Crystal, Space group, Functional, net magnetic moment μ [μB/atom]
Na₂MgF₄, "P2₁/c, no. 14", r²SCAN, 0.00
NaLaS₂ (sodium lanthanum disulfide), "P3̄m1, no. 164", r²SCAN, 0.00
Np₂AsPo, "R3̄m, no. 166", PBE, 1.04
MnO (manganous oxide), "I4̄m2, no. 119", r²SCAN, 0.00